With GGA-PBEsol, we obtain for Zr2V2CN3 in Cmmm an elastic-constant Debye temperature T$_{D}$ of 752.3 K.